Task: estimate the r2SCAN+rVV10 shifted to the HSE06 gap result for C₈H₁₄Cu₂N₆O₅ (C2/c).
Answer: b-axis refractive index at 589 nm 1.56, refractive index along c* at a wavelength of 589 nm 1.69 and na(589 nm) 2.01

Task: estimate the r2SCAN shifted to the HSE06 gap result for the strontium niobium fluoride SrNbF₆ (R3̄m).
Answer: n(E ⊥ c) at 589 nm 1.43 and refractive index along the c axis at 589 nm 1.42

Q: What does r2SCAN shifted to the HSE06 gap give for HLaOS (P2₁/m)?
A: The refractive index along c* at a wavelength of 589 nm is 2.10, the b-axis refractive index at 589 nm is 2.14 and the na(589 nm) is 2.32.

Task: estimate the r2SCAN+rVV10 shifted to the HSE06 gap result for AsCuSe₂ (Pnma).
Answer: na(589 nm) 4.23, b-axis refractive index at 589 nm 4.08 and refractive index along the c axis at 589 nm 4.79

Task: estimate the r2SCAN+rVV10 shifted to the HSE06 gap result for Br₂FSnTl (P2₁/m).
Answer: index of refraction at 589 nm for light polarized 29° from the c-axis 2.16, refractive index n at 11° from [100] (λ = 589 nm) 2.43 and b-axis refractive index at 589 nm 2.55

Task: estimate the r2SCAN shifted to the HSE06 gap result for Ba3Y2Cu2PtO10 (C2/m).
Answer: index of refraction at 589 nm for light polarized 45° from the c-axis 2.05, b-axis refractive index at 589 nm 2.06 and refractive index n at 30° from [100] (λ = 589 nm) 2.19

Task: estimate the r2SCAN+rVV10 shifted to the HSE06 gap result for Na2SmYTe4 (P2/m).
Answer: refractive index along c* at a wavelength of 589 nm 2.77, na(589 nm) 3.09 and b-axis refractive index at 589 nm 3.09

Task: estimate the r2SCAN shifted to the HSE06 gap with spin–orbit coupling result for Fr₂Po₄RbTa (I4̄2m).
Answer: n(E ⊥ c) at 589 nm 2.85 and refractive index along the c axis at 589 nm 2.88